Computed values

r2SCAN gives AlFe2V(1 1 0) surface in Fm-3m an adsorption energy of intact H2 (r²SCAN) of -0.28 eV.